{"compound": "LuMgOP", "space_group": "R-3m, #166", "method": "TASK", "electron band mass [m₀]": 0.43}